Computed values

- H-terminated Si0.5Ge0.5(100)-(2×1) with one H per dimer atom, etch step (*Si)2(*SiH)Ge(OH) + H2O(g) → (*Si)(*SiH)Ge(OH)2 + *SiH (H2O breaking the Ge-Si back bond), at the Ge that starts bonded to O at 1.81, Si at 2.40, Si at 2.42 and Si at 2.46 Å, whose 2.42 Å bond breaks, 1.22 nm² cell: RPBE//r²SCAN+rVV10 (remark: not checked against measurements; one random arrangement of the alloy) adsorption energy of the pre-reaction complex (negative if exothermic) -0.01 eV, reaction energy from separated reactants to product 0.73 eV